DFT results

| crystal | symmetry | functional | result |
|---|---|---|---|
| TiPd₈Sb₂ | C2/m, No. 12 | r²SCAN | mean atoms-in-molecules (AIM) basin volume for Ti 9.8 Å^3; mean atoms-in-molecules (AIM) basin volume for Pd 16.7 Å^3; mean atoms-in-molecules (AIM) basin volume for Sb 17.9 Å^3 |
| Ti₂MnSi₂ | P4/mbm, No. 127 | r²SCAN | mean Bader effective charge Q_B of Ti 1.28 e; mean Bader effective charge Q_B of Mn 0.09 e; mean Bader effective charge Q_B of Si -1.32 e |
| LaRh₂Al₉ | I4₁/amd, No. 141 | r²SCAN | elastic constant C11 212 GPa; elastic constant C12 69.6 GPa; elastic constant C13 77.0 GPa; elastic constant C33 158 GPa; elastic constant C44 46.8 GPa; elastic constant C66 73.5 GPa |
| La6Ir3O | Cmc21 | r²SCAN | mean atoms-in-molecules (AIM) basin volume for La 25.7 Å^3; mean atoms-in-molecules (AIM) basin volume for Ir 37.5 Å^3; mean atoms-in-molecules (AIM) basin volume for O 16.3 Å^3 |
| Sr₃Au₄Sn₂ | C2/m, No. 12 | r²SCAN | Sr 4d projected DOS at the Fermi level (states/eV per Sr atom) 0.46; Au 5d projected DOS at the Fermi level (states/eV per Au atom) 0.085; Sn 5s projected DOS at the Fermi level (states/eV per Sn atom) 0.039; Sn 5p projected DOS at the Fermi level (states/eV per Sn atom) 0.80 |
| Ba₂SrPoO₆ | R3̄, No. 148 | r²SCAN | calculated electronic band gap 2.46 eV |
| Co7Pt6 | R-3m | r²SCAN | ρλ along the worst axis 15.9 ×10⁻¹⁶ Ω m²; degree of transport spin polarisation 51 % |
| ordered Na₀.₅Li₀.₅TlCl₂ | Imma, No. 74 | r2SCAN+rVV10 | formation energy relative to the convex hull 69 meV/atom; cohesive energy per atom 3.20 eV atom⁻¹; ρ 4.75 g/cm³; formation energy E_f calculated with spin–orbit coupling (SOC) -1.563 eV atom⁻¹ |